Calculated properties

Compound	Space group	Case	Theory	Remark	Result
ScZrBi2	P-3m1	-	r2SCAN+rVV10	-	net magnetic moment μ 0.00 μB per atom
Pb11In6SnTe12I6	Cm, no. 8	-	r2SCAN+rVV10	-	density 7.21 g/cm^3; formation energy with respect to competing phases 64 meV atom⁻¹; cohesive energy of the solid 3.00 eV atom⁻¹
Mg5Ta4O15	P1, no. 1	-	r²SCAN	-	B0 169 GPa
La16Au23Al7SiI	P1, no. 1	-	r²SCAN	-	B0 76 GPa
CsTa3MoSi8N16	Pmm2, no. 25	-	r²SCAN	-	atomic volume 13.2 Å³ per atom
Ni2In2Al (01-11)	P-3m1, no. 164	NSP calculation	PBEsol	-	electron work function 4.33 eV
Li3Zn4NbS8 (110)	P-4, no. 81	-	r²SCAN	may be polar	surface energy σ 0.58 J/m^2
BaSi2S5	Fd-3m, no. 227	-	r²SCAN	-	atomic volume 25.4 Å³ per atom
Ba4Ni3Cr(P2O7)4	P1, no. 1	-	r2SCANh	-	Eg (r2SCANh) 1.96 eV
BaSr11Fe8O24	C2/m	(110) surface	r²SCAN	-	surface energy σ 0.88 J/m^2
Sr2BiNiO6	P2_1/c, no. 14	-	r²SCAN	-	B0 135 GPa
Li3LaSb2	P-3m1	(0001) surface	r²SCAN	-	IP 3.40 eV